First-principles data

crystal; space group; method; remark; formation energy [eV/atom]
trigonal Ga5In3N6As2; P3m1; DFT-r2SCAN; -; -0.19
tetragonal BaPb2SrO4; P4/mmm; DFT-HSE06; -; -1.73
tetragonal Pt4Pd6LiAu; I4/mmm; r²SCAN+rVV10; -; -0.13
rhombohedral Mg2HfTiO6; R3; rSCAN; -; -3.40
tetragonal PtIrSi; P4/nmm; DFT-HSE06; -; -0.64
Mg2LaAs2; P-3m1; DFT-HSE06; -; -1.10
orthorhombic ZnMg3SeS3; Pmm2; DFT (LDA); doubtful: it includes the strain energy of another functional's geometry; -1.28
monoclinic RbK4F5; C2/m; PET-MAD-S 1.6 (machine-learned potential); -; -2.95
orthorhombic NbW2Mo3; Amm2; DFT-HSE06; -; -0.04
cubic Mg2Sc6C; Fm-3m; DFT-r2SCAN; -; -0.26
monoclinic Sc2AlInO6; P21/c; SevenNet-0+D3(BJ) (machine-learned potential); -; -2.96
L12 Pt3In; Pm-3m; DFT-r2SCAN; -; -0.43
tetragonal SrIrNiP2; I-4m2; DFT-r2SCAN; -; -0.86
GeSn2; P3m1; r²SCAN+SOC; -; 0.08
rhombohedral Cd3ZnSe4; R3m; DFT-r2SCAN; -; -0.76
orthorhombic Ir2AsPO8; Imm2; DFT-r2SCAN; -; -1.13
hexagonal Zr3PdAl3Si2; P-62m; PET-OMat-S (machine-learned potential); -; -0.74
Sn2HfF8; C2/m; DFT-HSE06; doubtful: it includes the strain energy of another functional's geometry; -3.02
monoclinic LaLuSi2O7; C2; DFT-r2SCAN; -; -3.46
Ti3IrRhIn3; P-6; DFT-r2SCAN; -; -0.59
tetragonal Hf4PtCu; P4/mmm; r²SCAN-L; -; -0.44
tetragonal MgHg3S4; P-4m2; DFT-r2SCAN; -; -0.58
cubic Mg3NiSc4; Im-3m; DFT-r2SCAN; -; -0.06
hexagonal La2InCuSi2; P-6m2; SCAN; -; -0.61